Computed values

| Crystal | Case | Functional | Remark | Result |
|---|---|---|---|---|
| the reaction Ru(EtCp)(dmpd)* → Ru(dmpd)* + (EtCp)* on Ru(0001) precovered with 7.5 O per nm² | 1.59 nm² cell, dmpd: 2,4-dimethylpentadienyl | harmonic transition-state theory on optB88-vdW//rev-vdW-DF2 | the same calculation in rev-vdW-DF2 missed its lab check on clean surfaces' barriers; DFT didn't follow the whole path; may be too fast, as any rise to the separated fragments isn't counted | log10 of the forward rate constant in s⁻¹ (200 °C) -1.8; log10 of the forward rate constant in s⁻¹ (300 °C) 0.8; log10 of the forward rate constant in s⁻¹ (400 °C) 2.7 |
| the reaction MoOCl4* + Si* → MoOCl3* + SiCl* on Mo(110) precovered with 10.7 Si per nm² | 1.12 nm² cell | harmonic transition-state theory on r2SCAN+rVV10//rev-vdW-DF2 | the same calculation in rev-vdW-DF2 missed its lab check on clean surfaces' barriers; the surface itself rearranges; an adsorbed state may be short-lived; it may split as it lands; a ligand has nearly left the adsorbed molecule; only an estimate, as no saddle converged; may be too fast, as any rise to the separated fragments isn't counted | log10 of the forward rate constant in s⁻¹ (200 °C, per site at unit coverages) 4.8; log10 of the forward rate constant in s⁻¹ (300 °C, per site at unit coverages) 6.1; log10 of the forward rate constant in s⁻¹ (400 °C, per site at unit coverages) 7.0 |